DFT results

- 2D heterostructure PtTeS/molybdenum sulfide selenide: r2SCAN+rVV10 with HSE06 band edges (remark: this method failed a lab check: barrier for holes) E_v(bottom layer) - E_v(top layer) 0.129 eV
- 2D heterostructure hafnium diselenide/In2Se3-oct: r2SCAN+rVV10 with HSE06 band edges (remark: this method failed a lab check: barrier for holes) E_v(bottom layer) - E_v(top layer) -0.972 eV
- 2D heterostructure magnesium iodide/Bi2Te2S: r2SCAN+rVV10 with HSE06 band edges (remark: this method failed a lab check: barrier for holes) E_v(bottom layer) - E_v(top layer) 1.13 eV
- 2D heterostructure PtSTe/hafnium nitride bromide: r2SCAN+rVV10 with HSE06 band edges (remark: this method failed a lab check: barrier for holes) E_v(bottom layer) - E_v(top layer) -2.08 eV